Computed values

Task: estimate the LAK on r²SCAN geometries result for an In atom (bonded to 5 O; 3.12 Å from the defect) at an O vacancy holding two H (charge +2; as one H on metal and a hydroxyl; the missing O was bonded to 1 In and 3 Zn; nearest metals Zn at 1.9 Å, In at 1.9 Å, Zn at 2.0 Å, Zn at 3.1 Å and Zn at 3.2 Å) in InGaZnO₄ in a low-density amorphous state at 4.75 g/cm³ (remark: such values missed their lab check, which had only other elements; a learned potential made the glass).
Answer: QCC C_Q for In-115 130 MHz